DFT results

Calculations on a ZrSSe/PdS2 van der Waals heterostructure with r²SCAN+rVV10 with HSE06 band edges (remark: this method failed a lab check: barrier for holes) yield a VBO (PdS2 − ZrSSe) of 0.0631 eV.
Calculations on a MoS2/PtS2 van der Waals heterostructure with r²SCAN+rVV10 with HSE06 band edges (remark: this method failed a lab check: barrier for holes) yield a VBO (PtS2 − MoS2) of -0.645 eV.
Calculations on PtS2 on Mo0.25W0.75S2 with r²SCAN+rVV10 with HSE06 band edges (remark: this method failed a lab check: barrier for holes) yield a VBO (Mo0.25W0.75S2 − PtS2) of 0.929 eV.
With r²SCAN+rVV10 with HSE06 band edges, we obtain for MoSeTe on MoSi2N4 (remark: this method failed a lab check: barrier for holes) a VBO (MoSi2N4 − MoSeTe) of -1.03 eV.
Calculations on a MoSe2/Mo0.25W0.75Te2 van der Waals heterostructure with r²SCAN+rVV10 with HSE06 band edges (remark: this method failed a lab check: barrier for holes) yield a VBO (Mo0.25W0.75Te2 − MoSe2) of 0.725 eV.
With r²SCAN+rVV10 with HSE06 band edges, we obtain for a WSSe/PtTeSe van der Waals heterostructure (remark: this method failed a lab check: barrier for holes) a VBO (PtTeSe − WSSe) of -0.355 eV.
Calculations on a MoSi2N4/WSeS van der Waals heterostructure with r²SCAN+rVV10 with HSE06 band edges (remark: this method failed a lab check: barrier for holes) yield a VBO (WSeS − MoSi2N4) of 0.0747 eV.
With r²SCAN+rVV10 with HSE06 band edges, we obtain for a ZrSe2/Mo0.25W0.75Te2 van der Waals heterostructure (remark: unreliable, as it has next to no gap; this method failed a lab check: barrier for holes) a VBO (Mo0.25W0.75Te2 − ZrSe2) of 1.01 eV.
Calculations on WS2 on PtSe2 with r²SCAN+rVV10 with HSE06 band edges (remark: this method failed a lab check: barrier for holes) yield a VBO (PtSe2 − WS2) of -0.00508 eV.
Calculations on a PtTe2/PdS2 van der Waals heterostructure with r²SCAN+rVV10 with HSE06 band edges (remark: this method failed a lab check: barrier for holes) yield a VBO (PdS2 − PtTe2) of -1.63 eV.
With r²SCAN+rVV10 with HSE06 band edges, we obtain for a WSSe/PtSe2 van der Waals heterostructure (remark: this method failed a lab check: barrier for holes) a VBO (PtSe2 − WSSe) of -0.563 eV.
Calculations on PtSeS on ZrSSe with r²SCAN+rVV10 with HSE06 band edges (remark: this method failed a lab check: barrier for holes) yield a VBO (ZrSSe − PtSeS) of 0.388 eV.
Calculations on a ZrSe2/MoTe2 van der Waals heterostructure with r²SCAN+rVV10 with HSE06 band edges (remark: this method failed a lab check: barrier for holes) yield a VBO (MoTe2 − ZrSe2) of 0.768 eV.
Calculations on a ZrS2/MoS2 van der Waals heterostructure with r²SCAN+rVV10 with HSE06 band edges (remark: this method failed a lab check: barrier for holes) yield a VBO (MoS2 − ZrS2) of 0.732 eV.
With r²SCAN+rVV10 with HSE06 band edges, we obtain for ZnPS3 on In2Se3-oct (remark: this method failed a lab check: barrier for holes) a VBO (In2Se3-oct − ZnPS3) of -0.107 eV.
Calculations on a PdSe2/ZrS2 van der Waals heterostructure with r²SCAN+rVV10 with HSE06 band edges (remark: this method failed a lab check: barrier for holes) yield a VBO (ZrS2 − PdSe2) of -0.909 eV.